Calculated properties

PdO₂ (P3̄m1, trigonal) by r2SCAN+rVV10 -> compression modulus 85 GPa
V₃MoO₆ (Ia3̄, cubic) by r2SCAN+U -> compression modulus 212 GPa
MnTiN2 (P63mc) by r²SCAN -> compression modulus 194 GPa
ScNiAs (F-43m) by r2SCAN+rVV10 -> compression modulus 131 GPa
Mn2Be (I4/mcm) by GGA-PBEsol -> compression modulus 255 GPa
Cs₃RbCr₃GeBr₆Cl₆ (R3̄m, rhombohedral) by r2SCAN+rVV10 -> compression modulus 33 GPa
Ru₂FeSn (Fm3̄m, cubic) by r²SCAN -> compression modulus 219 GPa
LiY₂O₂N (R3m, rhombohedral) by r2SCAN+rVV10 -> compression modulus 114 GPa
Zn₃Si₇P₆ (P4̄2m, tetragonal) by LAK -> compression modulus 92 GPa
MgHgSeS (R3m, rhombohedral) by r2SCAN+rVV10 -> compression modulus 55 GPa
Fe₂MoO₆ (Pbcn, orthorhombic) by r²SCAN -> compression modulus 164 GPa
CaVSi₂O₆ (C2/c, monoclinic) by r2SCAN+U -> compression modulus 117 GPa
Cr₃IrS₆ (R3̄, rhombohedral) by r²SCAN -> compression modulus 86 GPa
Pb₃SnTe₄ (P4/mmm, tetragonal) by r2SCAN+rVV10 -> compression modulus 45 GPa
BiRuO4 (Fdd2) by r²SCAN -> compression modulus 108 GPa
Mn₃BC (Cmcm, orthorhombic) by r²SCAN -> compression modulus 178 GPa
Mn2RuSn (I-4m2) by r²SCAN -> compression modulus 135 GPa
ScFe₂Ge (P6₃/mmc, hexagonal) by r²SCAN -> compression modulus 87 GPa
P₄O₉ (Pnma, orthorhombic) by r2SCAN+rVV10 -> compression modulus 38 GPa
MgAl2ZrN4 (Pc) by r²SCAN -> compression modulus 167 GPa
Zr₂ZnN (Cmcm, orthorhombic) by r²SCAN -> compression modulus 150 GPa
Hf₄CoPd₅Sn₄ (P4̄2m, tetragonal) by GGA-PBEsol -> compression modulus 148 GPa
Y₃Fe₅O₁₂ garnet by r2SCAN+U -> compression modulus 165 GPa [experimental value: bulk modulus 161.5 GPa (garnet, single crystal, 296 K, from single-crystal stiffnesses)]
Th₂TaOs₅O₂ (I4/mmm, tetragonal) by r²SCAN -> compression modulus 201 GPa
Ba₂Sr₅Ta₄V₂O₂₁ (R32, rhombohedral) by r²SCAN -> compression modulus 147 GPa
TmTe₂ (P4/nmm, tetragonal) by GGA-PBEsol -> compression modulus 67 GPa
WRe₆C₃N (P6₃mc, hexagonal) by r²SCAN -> compression modulus 419 GPa
Ta₁₂O₁₁ (I4/mmm, tetragonal) by r²SCAN -> compression modulus 267 GPa
KCN (R3m, rhombohedral) by r²SCAN -> compression modulus 21 GPa [experimental value: KCN (NaCl type, Fm-3m): bulk modulus 14.3 GPa]
MnOs₂B (R3m, rhombohedral) by r²SCAN -> compression modulus 271 GPa
Na₃CrO₄ (Pmn2₁, orthorhombic) by r2SCAN+U -> compression modulus 51 GPa
TiTcO₄ (P4̄2₁m, tetragonal) by r2SCAN+U -> compression modulus 242 GPa